Simulation summary

According to r2SCAN+U, Gd5V2O12 (C2) has a hull distance of 8 meV atom⁻¹ and a density of 7.10 g/cc.
At the DFT-r2SCAN level, AlInO4Zn (Cmcm, No. 63) shows a hull distance of 92 meV atom⁻¹, a cohesive energy per atom of 4.94 eV/atom and a density of 5.59 g/cc.